{"compound": "MgHgZn3Te5", "space_group": "No. 160", "method": "r2SCAN+D3(BJ)", "orientationally averaged effective hole mass (harmonic average) [mₑ]": 0.252}
{"compound": "GaAl2BN4", "space_group": "No. 6", "method": "PBEsol", "remark": "doubtful", "orientationally averaged effective hole mass (harmonic average) [mₑ]": 0.790}
{"compound": "InGeTe3", "space_group": "No. 162", "method": "rVV10", "remark": "doubtful: the gap is so narrow that the bands may be inverted", "orientationally averaged effective hole mass (harmonic average) [mₑ]": 0.426}
{"compound": "PbAg2SiSTe3", "space_group": "No. 8", "method": "LDA", "orientationally averaged effective hole mass (harmonic average) [mₑ]": 0.347}
{"compound": "Ba3SiSe2S2O", "space_group": "No. 8", "method": "r2SCAN", "remark": "doubtful", "orientationally averaged effective hole mass (harmonic average) [mₑ]": 0.793}
{"compound": "Zn4Te3Se", "space_group": "No. 8", "method": "HSE06", "orientationally averaged effective hole mass (harmonic average) [mₑ]": 0.372, "GH [GPa]": 9.59, "VRH Young's modulus [GPa]": 26.14, "highest Gamma-point phonon wavenumber of the calculated cell [cm-1]": 228.9, "energy relative to the composition-weighted average of ZnSe and ZnTe in their I4/m forms [meV atom⁻¹]": 11.89, "Poisson's ratio νH in the Hill approximation": 0.363}
{"compound": "SrPbSn2O6", "space_group": "R3", "method": "optB88-vdW", "orientationally averaged effective hole mass (harmonic average) [mₑ]": 1.638}
{"compound": "Zn7Se3Te4", "space_group": "No. 160", "method": "PBEsol", "orientationally averaged effective hole mass (harmonic average) [mₑ]": 0.222}
{"compound": "Sc3In2GaN6", "space_group": "No. 164", "method": "r2SCAN+rVV10", "orientationally averaged effective hole mass (harmonic average) [mₑ]": 0.634}
{"compound": "Ba3Ti2O7", "space_group": "No. 139", "method": "vdW-DF-C09", "remark": "doubtful", "orientationally averaged effective hole mass (harmonic average) [mₑ]": 1.341}
{"compound": "WMo2STe4Se", "space_group": "Cm", "method": "BEEF-vdW", "orientationally averaged effective hole mass (harmonic average) [mₑ]": 1.701, "energy relative to the composition-weighted average of WMo2SSe5 and WMo2STe5 in their Cm forms [meV atom⁻¹]": 5.085}
{"compound": "Mg2SnGeAsP3", "space_group": "No. 1", "method": "r2SCAN", "orientationally averaged effective hole mass (harmonic average) [mₑ]": 0.306, "highest Gamma-point phonon wavenumber of the calculated cell [cm-1]": 373.9, "energy relative to the composition-weighted average of Mg2SnGeP4 and Mg2SnGeAs4 in their I-4 forms [meV atom⁻¹]": 2.111}